DFT results

orthorhombic AlBN2(010) [Pmc2_1, no. 26], 15.1 Å slab / r²SCAN / E_vac − E_VBM: 5.39 eV
Ga6Te5S, sheet / GGA-PBE (remark: doubtful) / E_vac − E_VBM: 5.49 eV
1T-HfS2 [P-3m1, no. 164], sheet, 2 layers thick / GGA-PBEsol / E_vac − E_VBM: 6.46 eV
Sb2SeTe2, neutral Te-on-Se antisite defect in a sheet, 35-atom supercell / HSE (remark: doubtful) / E_vac − E_VBM: 5.68 eV